Computed values

compound, symmetry, system, method, remark, result
Ga₂NTi₃, P4₁32, "(001) surface, 5.1 Å film", DFT-r2SCAN, -, E_surf 2.15 J m⁻²
Ag₃HfS₄, P4̄3m, "zirconium-for-hafnium substitution, 1 in 4", OFR2, doubtful: it includes the strain energy of another functional's geometry, ΔE_sub 0.05 eV
Co₇Fe₆Mn, P2/m, -, DFT-HSE06, -, N(E) within ~0.4 eV of EF 0.281 states/eV per atom; near-EF spin polarization -23.06 %; maximum site-projected spin moment 3.620 μ_B
CuIrLa, C2/m, -, DFT-HSE06, -, N(E) within ~0.4 eV of EF 0.385 states/eV per atom
Ga₂InMg₅Y₈, I4mm, far pair, DFT-r2SCAN, -, N(E) within ~0.4 eV of EF 0.735 states/eV per atom; pair interaction energy (negative = attractive) 0.091 eV
MgS₂SeZn₂, Imm2, "(100) surface, 3.9 Å film", DFT-HSE06, -, E_vac − E_CBM 2.97 eV
C₂ClCsN₂Ni, I4/mmm, "copper-for-nickel substitution (next to 4 C), 1 in 4", WC, doubtful, total spin moment per cell 3 μ_B
GeSeSnTe, R3m, "(010) surface, 10.4 Å film", AM05, doubtful: it includes the strain energy of another functional's geometry, E_surf 0.36 J m⁻²